Computed values

hydroxylated anatase TiO₂(001) at a terminal OH coverage of 4.7 nm⁻², C atom (bonded to H, O and 2 C) of intact adsorbed iPrOH, surface concentration Γ = 0.78 nm⁻² / r2SCAN+rVV10 (remark: the real surface's full reconstruction is left out) / bond length C-H 1.09 Å / bond length C-O 1.47 Å / bond length C-C 1.51 Å / height above the adsorbate-free surface's top heavy atom 1.3 Å